Within HSE06-D3(BJ)//r2SCAN+rVV10, the reaction GeH4(g) → GeH3* + H* (dissociative adsorption; GeH3 goes to the In rest atom and H to the In adatom) at an adatom and the nearest rest atom (bare In and bare In) on clean InN(0001)-2×2 with In adatoms (1.30 nm² cell) (remark: not checked against measurements; its electronic state is in doubt; the path was followed in a higher electronic state; the surface has already gained unpaired spins) is found to have a pre-reaction adsorption energy, negative when bound of -0.56 eV.